compound, space group, case, functional, calculated minimum direct band gap [eV]
GaBAs₂, "P-4m2, No. 115", at 12 GPa, TASK, 1.129
PNO, "Cc, No. 9", -, evGW0@r²SCAN, 8.616